{"formula": "CdSiO3", "sg": "P21/c, No. 14", "case": "uniaxial [010] strain of +1%", "xc": "DFT (r2SCAN)", "lowest ω_opt(Γ) (< 0 if imaginary) [cm⁻¹]": 39.99}